Calculated properties

According to optB88-vdW//rev-vdW-DF2, the reaction Ru(EtCp)(dmpd)* + O* → Ru(CH3C(CH)CHC(CH2)CH3)(EtCp)* + OH* on Ru(0001) precovered with 7.5 O per nm² (1.59 nm² cell, dmpd: 2,4-dimethylpentadienyl) (remark: the same calculation in rev-vdW-DF2 missed its lab check on clean surfaces' barriers) has an activation barrier from the separately adsorbed reactants of 0.93 eV.

At the HSE06-D3(BJ) on r2SCAN+rVV10 geometries level, the AbA/CaC/AcA/CaC polytype of 4-layer WS2 (stacking written from the bottom layer up, anion sites capitalized) (remark: not checked against measurements) shows an electrostatic potential step (vacuum above minus below) of 48.7 mV and an out-of-plane 2D polarization (positive upward) of 0.431 pC/m.

At the r2SCAN+rVV10//PBE0-D3(BJ) level, the gas-phase reaction Al(CH3CH(CH2)CH3)2(N(CH3)2) → Al(CH3CH(CH2)CH3)2 + N(CH3)2 (remark: not checked against measurements) shows a reaction enthalpy at 298 K of 370.5 kJ/mol.

According to HISS, an aluminum substitutional on zirconium (AlZr) in monoclinic zirconium dioxide (P2_1/c, No. 14) (total magnetic moment 2 μB for q = +1 and 1 μB for q = 0) (remark: the same atoms are lower as another defect; such values missed their lab check) has an emission width at 0 K (electron capture at charge +1) of 0.60 eV.

According to r2SCAN+rVV10, tetragonal P42/nmc HfO2 (-1% biaxial strain relative to the polar phase's (111) plane, lowest-energy orientation for this phase) (remark: not checked against measurements) has a shortest edge of the pseudocubic cell of 5.033 Å, a middle edge of the pseudocubic cell of 5.035 Å and a longest edge of the pseudocubic cell of 5.178 Å.

At the HSE06 hybrid DFT level, a Si dangling bond (backed by three Si, a centre of the Pb family) with added H near the interface of (001) silicon with a Si2N2O overlayer (0.9 Å deep in Si, measured from interface 1) (remark: one site in one model; a lower structure may be missing; this method missed its lab check) shows a binding energy (positive if bound) relative to a free H atom (charge 0 before and after) of 3.23 eV, a binding energy (positive if bound) relative to a free H atom (Fermi level at the VBM of Si) of 3.10 eV, a binding energy (positive if bound) relative to a free H atom (Fermi level at mid-gap of Si) of 3.23 eV and a binding energy (positive if bound) relative to a free H atom (Fermi level at the CBM of Si) of 3.21 eV.

According to HSE06 (partly with r2SCAN force constants) + T-matrix and Boltzmann transport, a platinum substitutional on zinc (PtZn) in ZnInGaO4 (indium gallium zinc oxide) (R3m, No. 160) (ordered structure, charge state +2, 2 unpaired electrons, free-carrier scattering neglected, defect concentration 1 × 10²⁰ cm⁻³) (remark: the same calculation in r2SCAN missed its lab check on dopants that give free carriers; leaves out scattering by the defect's spin or reorientation; the real, disordered material conducts heat much less well) has a mean phonon-defect scattering rate from the mass change alone (0.5 THz) of 0.020 ns⁻¹, a mean phonon-defect scattering rate from the mass change alone (1 THz) of 0.42 ns⁻¹, a mean phonon-defect scattering rate from the mass change alone (1.5 THz) of 3.7 ns⁻¹, a mean phonon-defect scattering rate from the mass change alone (2 THz) of 43 ns⁻¹, a mean phonon-defect scattering rate from the mass change alone (3 THz) of 39 ns⁻¹ and a mean phonon-defect scattering rate from the mass change alone (4 THz) of 47 ns⁻¹.

At the LAK with a full core hole on r2SCAN geometries level, an O atom (of a hydroxyl; neighbours Zn at 1.94 Å (which has 4 O), In at 2.13 Å (6 O), In at 2.31 Å (5 O); H at 1.046 Å; 1.05 Å from the defect) at interstitial H (charge +1; as a hydroxyl; nearest metals Zn at 2.3 Å, Zn at 2.4 Å, In at 2.6 Å, In at 2.6 Å and In at 2.8 Å) in amorphous In-Ga-Zn oxide (In:Ga:Zn = 3:1:2) (1 eV broadening, energy scale calibrated to ZnO's measured peak) (remark: such values missed their lab check; a learned potential made the glass) shows an onset of the O K-edge absorption (where the cross-section reaches 0.25 Mb) of 533.40 eV, a centroid of the O K-edge absorption (over 528 to 548 eV) of 539.73 eV, a peak energy of the O K-edge absorption (1st of 2 peaks) of 535.5 eV and a peak energy of the O K-edge absorption (2nd of 2 peaks) of 539.8 eV.